{"compound": "Ga2TeS", "system": "substitutional Ge on the Ga site (next to 1 Ga, 1 S and 2 Te) in a sheet, substituted fraction x = 1/16", "method": "WC", "remark": "doubtful: it includes the strain energy of another functional's geometry", "substitution energy E_sub [eV]": 1.24}
{"compound": "CaZrAs2O8", "space_group": "C2/m", "method": "MACE-MPA-0 (machine-learned potential)", "bulk modulus [GPa]": 58}
{"compound": "Ga4AlAs5 (gallium aluminum arsenide)", "space_group": "I-4", "system": "(100) facet, film thickness 9.0 Å", "method": "DFT-PBEsol", "valence band maximum below the vacuum level [eV]": 4.88}
{"compound": "Hf-Zn-In compound Hf2Zn3In", "space_group": "Fmmm", "system": "neutral vacancy on the Zn sublattice (next to 6 Hf, 3 In and 2 Zn), periodic cell with 36 atoms", "method": "DFT-r2SCAN", "mean density of states in a window of roughly ±0.4 eV centred on EF [states/eV per atom]": 0.484}
{"compound": "Sc2TiMnSi2", "space_group": "P-4m2", "system": "(001) surface, 14.1 Å film", "method": "MS0", "remark": "doubtful", "mean density of states in a window of roughly ±0.2 eV centred on EF [states/eV per atom]": 0.595, "spin polarization around the Fermi energy [%]": -8.79, "maximum atom-resolved spin moment [μB]": 2.450}
{"compound": "HfTiSe4 (hafnium titanium selenide)", "space_group": "P2/m", "system": "substitutional vanadium on the Ti site, substituted fraction x = 1/4", "method": "DFT-r2SCAN", "mean density of states in a window of roughly ±0.4 eV centred on EF [states/eV per atom]": 0.237, "spin polarization around the Fermi energy [%]": 42.89, "net spin magnetic moment per cell [μB]": 1.47, "maximum atom-resolved spin moment [μB]": 1.610}
{"compound": "CuO (copper oxide)", "space_group": "P42/mmc", "system": "substitutional Ge on the O site, x_Ge = 25%", "method": "WC", "mean density of states in a window of roughly ±0.4 eV centred on EF [states/eV per atom]": 0.143}
{"compound": "La2O (lanthanum oxide)", "space_group": "P4/mmm", "system": "substitutional N on the O site, substituted fraction x = 1/8", "method": "DFT-r2SCAN", "length of lattice vector a [angstrom]": 3.714, "c [angstrom]": 5.059, "average nearest-neighbor distance at the 6-coordinate dopant site [angstrom]": 2.571, "relative change in volume per atom [%]": 0.777}
{"compound": "TiRuNiAl", "space_group": "F-43m", "system": "neutral Al-on-Ni antisite, 32-atom cell, from the pure elements", "method": "mBEEF", "remark": "doubtful: it includes the strain energy of another functional's geometry", "E_form [eV]": 0.75}
{"compound": "RbCo2Se2 (rubidium cobalt selenide)", "space_group": "I4/mmm", "system": "(101) facet, film thickness 7.4 Å", "method": "DFT-PBEsol", "surface energy σ [J m-2]": 0.58}
{"compound": "ZnVO3 (zinc vanadium oxide)", "space_group": "Pnma", "system": "(100) facet, film thickness 7.7 Å", "method": "MACE-MPA-0 (machine-learned potential)", "surface energy σ [J m-2]": 0.73}
{"compound": "Sn4Ge4S3Se5", "space_group": "Pm", "system": "Te substituting for S (site 2 of 3), 1 in 6", "method": "r²SCAN+rVV10", "length of lattice vector a [angstrom]": 9.060, "unit-cell parameter b [angstrom]": 3.939, "c [angstrom]": 11.20, "average nearest-neighbor distance at the 3-coordinate dopant site [angstrom]": 2.822, "relative change in volume per atom [%]": 2.098}
{"compound": "LiZnCl3 (lithium zinc chloride)", "space_group": "Cmc21", "system": "two-dimensional crystal, 3 layers thick", "method": "GLLB-SC", "conduction-band effective mass [m0]": 0.50}
{"compound": "Mg-Pd-Al compound Mg4PdAl", "space_group": "I422", "method": "MACE-MPA-0 (machine-learned potential)", "bulk modulus [GPa]": 57}
{"compound": "Ag-Cu compound Ag5Cu4", "space_group": "P-3m1", "system": "(10-10) facet, film thickness 9.6 Å", "method": "DFT-PBEsol", "workfunction [eV]": 4.44}
{"compound": "La2Te5 (lanthanum telluride)", "space_group": "P21/m", "system": "substitutional P on the Te site (site 5 of 5), substituted fraction x = 1/20", "method": "rVV10", "remark": "doubtful: it relaxed to a cell whose proportions differ from the given one's by over 8%", "substitution energy E_sub [eV]": 0.98}
{"compound": "Cu2In3Ga", "space_group": "P-4m2", "method": "DFT-PBEsol", "mean density of states in a window of roughly ±0.4 eV centred on EF [states/eV per atom]": 0.316}
{"compound": "W-Ag compound WAg", "space_group": "Cmme", "system": "(100) facet, film thickness 4.7 Å", "method": "v2-sregTM", "workfunction [eV]": 4.30}
{"compound": "Sc2TiAs3 (scandium titanium arsenide)", "space_group": "I4/mmm", "method": "WC", "remark": "doubtful: it includes the strain energy of another functional's geometry", "formation energy from the elements [eV atom⁻¹]": -1.26}
{"compound": "VCoSi (vanadium cobalt silicide)", "space_group": "R-3m", "system": "(11-20) facet, film thickness 5.6 Å", "method": "r²SCAN+rVV10", "magnetic moment per atom [μB per atom]": 0.45}
{"compound": "Ti-V compound TiV5", "space_group": "C2/m", "system": "(110) facet, film thickness 14.5 Å", "method": "DFT-r2SCAN", "theoretical band-gap energy [eV]": 0.00}
{"compound": "Sc2Co2Si (scandium cobalt silicide)", "space_group": "C2/c", "system": "(010) facet, film thickness 10.0 Å", "method": "DFT-HSE06", "mean density of states in a window of roughly ±0.2 eV centred on EF [states/eV per atom]": 0.512}
{"compound": "TiTaAlC", "space_group": "P-6m2", "system": "B substituting for C, 1 in 8", "method": "DFT-HSE06", "mean density of states in a window of roughly ±0.4 eV centred on EF [states/eV per atom]": 0.236}
{"compound": "VNiGe (vanadium nickel germanide)", "space_group": "P21/m", "system": "(001) facet, film thickness 6.7 Å", "method": "BLYP", "remark": "doubtful: it includes the strain energy of another functional's geometry", "surface energy σ [J m-2]": 0.56}
{"compound": "Mg-Pd-In compound Mg4Pd3In", "space_group": "P4/mmm", "method": "SCAN", "mean density of states in a window of roughly ±0.4 eV centred on EF [states/eV per atom]": 0.331}
{"compound": "Ga7NAs6", "space_group": "I-4m2", "method": "DFT-r2SCAN", "length of lattice vector a [angstrom]": 3.904, "c [angstrom]": 38.23}
{"compound": "Sr2IrGe (strontium iridium germanide)", "space_group": "Amm2", "system": "(110) facet, film thickness 9.5 Å", "method": "DFT-HSE06", "remark": "doubtful: it includes the strain energy of another functional's geometry", "surface energy σ [J m-2]": 0.76}
{"compound": "LaYInGa", "space_group": "P4mm", "system": "(110) surface, 5.2 Å film", "method": "DFT-PBEsol", "surface energy σ [J m-2]": 0.99}
{"compound": "La-Ir-Ga compound La2Ir3Ga", "space_group": "R-3m", "system": "neutral vacancy on the Ir sublattice, periodic cell with 24 atoms", "method": "DFT-PBEsol", "mean density of states in a window of roughly ±0.4 eV centred on EF [states/eV per atom]": 0.562}
{"compound": "ScHf5C6", "space_group": "C2/m", "method": "DFT-r2SCAN", "mean density of states in a window of roughly ±0.4 eV centred on EF [states/eV per atom]": 0.220}
{"compound": "RbAgPtF6 (rubidium silver platinum fluoride)", "space_group": "P312", "system": "neutral interstitial O, periodic cell with 27 atoms", "method": "DFT-HSE06", "theoretical largest spacing between adjacent energy levels near the Fermi level [eV]": 3.674, "theoretical gap between the highest occupied and lowest unoccupied levels [eV]": 3.674}
{"compound": "In2Al4P5Sb", "space_group": "P3m1", "system": "neutral Al self-interstitial, periodic cell with 36 atoms", "method": "DFT-HSE06", "remark": "doubtful", "net spin magnetic moment per cell [μB]": 0.500, "maximum atom-resolved spin moment [μB]": 0.090}